DFT results

compound	symmetry	case	theory	remark	result
ordered In$_{0.25}$Al$_{0.75}$As	P$\bar{4}$3m	indium-site gadolinium, chemically ordered alloy, elemental reservoirs (Δμ$_{i}$ = 0 for all species)	r2SCAN with HSE06 band edges	the guest's 4f shell is frozen; not checked against measurements	defect formation energy at mid-gap -0.71 eV; most stable charge state with the Fermi level at midgap 0.00 e
ordered Mg$_{0.5}$Zn$_{0.5}$Se	P$\bar{4}$m2	selenium-site oxygen, chemically ordered alloy, elemental reservoirs (Δμ$_{i}$ = 0 for all species)	rev-vdW-DF2 with HSE06 band edges	not checked against measurements	defect formation energy at mid-gap -1.67 eV; most stable charge state with the Fermi level at midgap 0.00 e
ordered Ga$_{0.875}$Al$_{0.125}$As	F$\bar{4}$3m	gallium-site nickel, chemically ordered alloy, 4a site, 4 As neighbors, mean bond length 2.46 Å, elemental reservoirs	HSE	a hybrid suits this metal reservoir poorly; not checked against measurements	defect formation energy at mid-gap 1.16 eV; most stable charge state with the Fermi level at midgap -1 e; formation energy (charge 0, Fermi level at VBM) 1.63 eV; formation energy (charge -1, Fermi level at VBM) 1.90 eV; formation energy (charge -2, Fermi level at VBM) 3.19 eV
ordered Mg$_{0.25}$Zn$_{0.75}$Se	P$\bar{4}$3m	zinc-site arsenic, chemically ordered alloy, elemental reservoirs (Δμ$_{i}$ = 0 for all species)	rev-vdW-DF2 with HSE06 band edges	not checked against measurements	defect formation energy at mid-gap 2.34 eV; most stable charge state with the Fermi level at midgap 1 e
ordered AlSb$_{0.5}$As$_{0.5}$	P$\bar{4}$m2	aluminum-site scandium, chemically ordered alloy, elemental reservoirs (Δμ$_{i}$ = 0 for all species)	r2SCAN+rVV10 with HSE06 band edges	not checked against measurements	defect formation energy at mid-gap -0.51 eV; most stable charge state with the Fermi level at midgap 0.00 e
1T-HfS2	P-3m1	Ir on Hf's site, with the pure elements as reservoirs	HSE	a hybrid suits this metal reservoir poorly; not checked against measurements	defect formation energy at mid-gap 4.45 eV; most stable charge state with the Fermi level at midgap -1 e; formation energy (charge 0, Fermi level at VBM) 5.20 eV; formation energy (charge -1, Fermi level at VBM) 5.38 eV
hexagonal molybdenum(IV) telluride	-	interstitial titanium, each chemical potential set to the energy per atom of the pure element	r2SCAN+rVV10 with HSE06 band edges	a lower state may be missing; not checked against measurements	defect formation energy at mid-gap 0.64 eV; most stable charge state with the Fermi level at midgap 0.00 e
rhombohedral barium metatitanate	-	barium-site antimony, each chemical potential set to the energy per atom of the pure element	HSE	not checked against measurements	defect formation energy at mid-gap 4.30 eV; most stable charge state with the Fermi level at midgap 1 e; formation energy (charge +3, Fermi level at VBM) 0.10 eV; formation energy (charge +1, Fermi level at VBM) 2.22 eV
wurtzite InN	P63mc	Sc on In's site, with the pure elements as reservoirs	HSE	an unsure finite-size correction; a hybrid suits this metal reservoir poorly; not checked against measurements	defect formation energy at mid-gap -3.68 eV; most stable charge state with the Fermi level at midgap 0.00 e; formation energy (charge 0, Fermi level at VBM) -3.68 eV
ordered PbZr$_{0.5}$Ti$_{0.5}$O$_{3}$	R3m	titanium-site rhodium, each chemical potential set to the energy per atom of the pure element	r2SCAN with HSE06 band edges	not checked against measurements	defect formation energy at mid-gap 7.32 eV; most stable charge state with the Fermi level at midgap -1 e
InAlP2	P-4m2	Bi on In's site, with the pure elements as reservoirs	r2SCAN with HSE06 band edges	not checked against measurements	defect formation energy at mid-gap 2.25 eV; most stable charge state with the Fermi level at midgap 0.00 e
Si2CN4	Aea2	W on Si's site, with the pure elements as reservoirs	r2SCAN with HSE06 band edges	not checked against measurements	defect formation energy at mid-gap 4.69 eV; most stable charge state with the Fermi level at midgap 0.00 e
galena (lead monosulfide)	-	lead-site lanthanum, each chemical potential set to the energy per atom of the pure element	HSE	a hybrid suits this metal reservoir poorly; not checked against measurements	defect formation energy at mid-gap -4.52 eV; most stable charge state with the Fermi level at midgap 1 e; formation energy (charge +1, Fermi level at VBM) -4.92 eV
ordered AlSb$_{0.125}$As$_{0.875}$	F$\bar{4}$3m	interstitial magnesium, chemically ordered alloy, elemental reservoirs (Δμ$_{i}$ = 0 for all species)	rev-vdW-DF2 with HSE06 band edges	a lower state may be missing; not checked against measurements	defect formation energy at mid-gap 1.08 eV; most stable charge state with the Fermi level at midgap 2 e